DFT results

a-InGaZnO (In:Ga:Zn = 2:3:1), Zn atom (bonded to 5 O; 2.48 Å from the defect) at interstitial H (charge -1; as a hydroxyl; nearest metals Ga at 2.3 Å, Zn at 2.5 Å, In at 2.6 Å, Ga at 3.1 Å and In at 3.1 Å); r²SCAN (remark: not checked against measurements; a learned potential made the glass; metals trap two of the electrons, and in HSE06 such forms are almost never as stable as charge +1; includes a lasting rearrangement of the glass; without the cell's charged background, about 0.2 eV higher per unit of positive charge; with the core hole its sign may differ); initial-state contribution to the Zn 1s binding energy shift from the average over Zn atoms in the defect-free film: 0.14 eV; change in the atom's initial-state Zn 1s binding energy on introducing the defect: -0.37 eV
all-amorphous HfO₂-on-In₂O₃ stack, O atom (bonded to 1 N at 1.38 Å, 1 Hf at 2.16 Å and 1 In at 2.32 Å; bonded to the added N; 0.9 Å into the amorphous In2O3 from the interface) at an O vacancy with added N (charge +4; spin moment 1 μB; 0.3 Å into the amorphous In2O3 from the interface) in a stack; HSE (remark: one small model of the interface; includes a wider rearrangement of the stack; atoms move off their sites); O IAO charge (ground state): -0.47 e